{"compound": "La4Ti3O12", "space_group": "R-3", "system": "(0001) surface", "method": "r²SCAN", "surface formation energy [J/m^2]": 0.9}
{"compound": "ilmenite SnTiO3", "method": "HSE06+D3", "formation energy [eV per atom]": -2.4}
{"compound": "Ba2Ge", "space_group": "Pnma, orthorhombic", "method": "r²SCAN", "formation energy [eV per atom]": -0.6}
{"compound": "In2Ba3O6", "space_group": "I4/mmm, tetragonal", "system": "temperature: 300, grain: 20, mass of: In, mass: 45.0", "method": "Boltzmann equation in r2SCAN, with In's mass set to 45", "mean LTC at 300 K and 20 nm grain size from BTE calculations with the r2SCAN meta-GGA after changing one element's atomic mass [W/m-K]": 1.94}